crystal	space group	system	theory	remark	ionization potential (IP) [eV]
GaAl₄PAs₄(100) slab	Imm2	8.0 Å thin film	HSE12s+SOC	-	5.9
Cd₄SSe₂Te(100) slab	I4̄2m	12.2 Å thin film	GGA-PBEsol	doubtful: the cell's symmetry or starting geometry may have kept it from a lower structure	4.9
PdN2O6	-	sheet	HSE	-	8.3
CaCdPH(112̄0) slab	P6₃mc	10.5 Å thin film	GGA-PBEsol	-	4.3
CsCl-type CsH(110) slab	Pm3̄m	7.9 Å thin film	HSE	-	3.4
RaS₂(010) slab	C2/c	7.2 Å thin film	GGA-PBEsol	-	3.5
InGaSSe(100) slab	Pmn2₁	9.7 Å thin film	HISS	-	6.4
MgZn₂S₂Se(100) slab	Imm2	5.8 Å thin film	rev-vdW-DF2	-	6.0